DFT results

4H-SiC, point defect Zn_{C}, 4H phase, h site of the C sublattice, +1 charge state, spin moment 3 μ_B by HSE06 (partly with r2SCAN force constants) + T-matrix (remark: not checked against measurements; the defect's scattering is probably a little low; a weak resonance can come from the cell's size; leaves out scattering by the defect's spin or reorientation; from a small supercell, whose images affect the defect strongly) → resonant frequency of phonon–defect scattering 4.0 THz
diamond (C), point defect S_{C}, q = +2 by HSE06 (partly with r2SCAN force constants) + T-matrix (remark: not checked against measurements; from a small supercell, whose images affect the defect strongly) → resonant frequency of phonon–defect scattering 14 THz